First-principles data

Y8Pt3PTe4 in R-3m by r2SCAN+rVV10 -> worst-axis ρ0λ 38.2 ×10⁻¹⁶ Ω m²
SrZn2Si2 in P21/m by DFT-r2SCAN -> Zn–Si nearest-neighbor distance 2.46 Å, Sr–Zn nearest-neighbor distance 3.21 Å